a learned potential, quasi-harmonic to first order, on a structure that the potential relaxed and DFT didn't predicts that Na2Sr2SnO5 in C2 has a direction-averaged linear CTE at 300 K (MLIP) of 11.8 ppm/K, a mean αL (ML potential, 300–1000 K) of 13.1 ppm/K, a thermodynamic Grüneisen parameter at 300 K computed with a machine-learned interatomic potential of 1.12 and a (∂P/∂T)_V at 300 K from a machine-learned interatomic potential of 2.66 MPa/K. a learned potential, quasi-harmonic to first order, on a structure that the potential relaxed and DFT didn't predicts that Li7Cr2O6F3 in C2/m has a direction-averaged linear CTE at 300 K (MLIP) of 21.6 ppm/K, a thermodynamic Grüneisen parameter at 300 K computed with a machine-learned interatomic potential of 1.66 and a (∂P/∂T)_V at 300 K from a machine-learned interatomic potential of 6.31 MPa/K. PET-OMat, quasi-harmonic to first order, on a structure that the potential relaxed and DFT didn't gives MgNd3O in No. 221 a direction-averaged linear CTE at 300 K (MLIP) of 12.3 ppm/K, a mean αL (ML potential, 300–1000 K) of 13.0 ppm/K, a thermodynamic Grüneisen parameter at 300 K computed with a machine-learned interatomic potential of 1.38, a (∂P/∂T)_V at 300 K from a machine-learned interatomic potential of 2.12 MPa/K, a MLIP-predicted coefficient of thermal expansion αa at 300 K of 12.3 ppm/K and a linear thermal expansion coefficient along the b axis at 300 K from a machine-learned potential of 12.3 ppm/K. PET-OMat, quasi-harmonic to first order, on a structure that the potential relaxed and DFT didn't gives La3ScO in Pm-3m a direction-averaged linear CTE at 300 K (MLIP) of 11.9 ppm/K, a mean αL (ML potential, 300–1000 K) of 12.5 ppm/K, a thermodynamic Grüneisen parameter at 300 K computed with a machine-learned interatomic potential of 1.29, a (∂P/∂T)_V at 300 K from a machine-learned interatomic potential of 1.90 MPa/K, a MLIP-predicted coefficient of thermal expansion αa at 300 K of 11.9 ppm/K and a linear thermal expansion coefficient along the b axis at 300 K from a machine-learned potential of 11.9 ppm/K. PET-OMAD, quasi-harmonic to first order (on a structure that the potential relaxed and DFT didn't) gives Tl3Au4 in No. 166 a direction-averaged linear CTE at 300 K (MLIP) of 22.0 ppm/K, a thermodynamic Grüneisen parameter at 300 K computed with a machine-learned interatomic potential of 2.59, a MLIP-predicted coefficient of thermal expansion αa at 300 K of 19.3 ppm/K, a linear thermal expansion coefficient along the b axis at 300 K from a machine-learned potential of 19.3 ppm/K and a thermal expansion coefficient along the c axis at 300 K from a machine-learned potential of 27.3 ppm/K. a learned potential, quasi-harmonic to first order, on a structure that the potential relaxed and DFT didn't gives V2Zr3Ge3B in No. 193 a direction-averaged linear CTE at 300 K (MLIP) of 7.3 ppm/K, a mean αL (ML potential, 300–1000 K) of 7.9 ppm/K, a thermodynamic Grüneisen parameter at 300 K computed with a machine-learned interatomic potential of 1.47, a (∂P/∂T)_V at 300 K from a machine-learned interatomic potential of 3.43 MPa/K, a MLIP-predicted coefficient of thermal expansion αa at 300 K of 7.4 ppm/K and a linear thermal expansion coefficient along the b axis at 300 K from a machine-learned potential of 7.4 ppm/K. a learned potential, quasi-harmonic to first order, on a structure that the potential relaxed and DFT didn't predicts that Os4BaSb12 in No. 204 has a direction-averaged linear CTE at 300 K (MLIP) of 7.5 ppm/K, a mean αL (ML potential, 300–1000 K) of 7.8 ppm/K, a thermodynamic Grüneisen parameter at 300 K computed with a machine-learned interatomic potential of 1.48, a (∂P/∂T)_V at 300 K from a machine-learned interatomic potential of 2.45 MPa/K, a MLIP-predicted coefficient of thermal expansion αa at 300 K of 7.5 ppm/K and a linear thermal expansion coefficient along the b axis at 300 K from a machine-learned potential of 7.5 ppm/K. PET-OMAD, quasi-harmonic to first order (on a structure that the potential relaxed and DFT didn't) predicts that half-Heusler PtMgSb has a direction-averaged linear CTE at 300 K (MLIP) of 12.7 ppm/K, a mean αL (ML potential, 300–1000 K) of 13.2 ppm/K, a thermodynamic Grüneisen parameter at 300 K computed with a machine-learned interatomic potential of 1.91, a MLIP-predicted coefficient of thermal expansion αa at 300 K of 12.7 ppm/K, a linear thermal expansion coefficient along the b axis at 300 K from a machine-learned potential of 12.7 ppm/K and a thermal expansion coefficient along the c axis at 300 K from a machine-learned potential of 12.7 ppm/K.